{"compound": "GeSiO4", "space_group": "#65", "system": "+3% strain applied along the [010] axis", "method": "DFT (PBEsol)", "strain energy [meV atom⁻¹]": 10.25, "axial stress under uniaxial loading (tensile positive) [GPa]": 12.62}
{"compound": "Cu2SeSO8", "space_group": "#38", "system": "-1% (001) biaxial strain", "method": "DFT (PBEsol)", "longest center-to-vertex distance in the Se coordination polyhedron [Å]": 1.694, "out-of-plane strain ε⊥ for the (001) orientation [%]": 0.846}